Computed values

PBE0-D3(BJ)//ωB97X-D3(BJ) gives the gas-phase reaction between SiH2Cl2 and SiF2 yielding the insertion product SiH2ClSiClF2 (remark: the same calculation in ωB97M-V missed its lab check on activation energies) a ΔH‡(298 K) relative to separated reactants on the singlet surface of 34.1 kJ/mol.

PBE0-D3(BJ) predicts that the gas-phase reaction Ni(dmap)2 + HF → NiF(dmap) + Hdmap (dmap: 1-dimethylamino-2-propoxo) (remark: not checked against measurements; the saddle lies below the separated products; a ground state's spin is unsure; the reactants first form a complex; the products need a change of spin; the barrier from the reactants' complex may be much higher) has a ΔH‡ (298 K), one step, relative to separated reactants of -36.0 kJ/mol and an activation entropy at 298 K and 1 bar for a single step, relative to separated reactants of -142 J/(mol K).

PBE0-D3(BJ)//ωB97X-D3(BJ) gives the gas-phase protolysis Rh(C2H4)2Cp + HCOOH → Rh(C2H4)2(HCOO) + CpH (remark: the same calculation in ωB97M-V missed its lab check on activation energies; part of the path wasn't followed, so the barrier may be higher) a ΔH‡(298 K) relative to separated reactants on the singlet surface of 98.2 kJ/mol.

r2SCAN-D4//PBE0-D3(BJ) gives the gas-phase reaction Se(OtBu)2 → Se(OH)(OtBu) + Me2C=CH2 (remark: not checked against measurements) a one-step activation enthalpy at 298 K of 182.1 kJ/mol.